HSE06 with a spin-orbit shift predicts that monolayer BiTeCl stacked on monolayer SnS2 has a calculated band gap of SnS2 of 2.457 eV and a calculated band gap of BiTeCl of 1.337 eV.

GW (G₀W₀@r2SCAN) predicts that SrIrF6 (R-3) has a calculated band gap of 3.10 eV.

HSE06 predicts that a F(Te) center in LuTlTe2 (R-3m, rhombohedral) (remark: further charges may be stable) has an ε(+1/0) − E_v of 0.67 eV and an E_c − ε(+1/0) of 0.29 eV.

HSE06 gives Pa2RbS5 (Immm, orthorhombic) a magnitude of the largest Pa magnetic moment within atomic spheres of 0.91 μB.